DFT results

r2SCAN run on tetragonal In2PdBaSi [I4mm] finished: mean Bader charge on barium atoms = 1.25 e, mean Bader charge on palladium atoms = -0.95 e, mean Bader charge on indium atoms = 0.17 e, mean Bader charge on silicon atoms = -0.64 e